{"formula": "interstitial hydrogen in a monoclinic HfO2(001) stack between TaN(001) electrodes", "case": "in the electrode, 3.3 Å from interface 1, 7.5×10¹³ cm⁻²", "xc": "r2SCAN meta-GGA", "remark": "one site in one model; unstable Bader basins", "net atomic charge of H from Bader analysis [e]": -0.53}
{"formula": "c-boron monoarsenide", "case": "interstitial H (H_i)", "xc": "r2SCAN meta-GGA", "QTAIM charge of the H atom with the defect in the +1 charge state [e]": -0.53, "QTAIM charge of the H atom with the defect in the 0 charge state [e]": -0.51, "QTAIM charge of the H atom with the defect in the -1 charge state [e]": -0.61}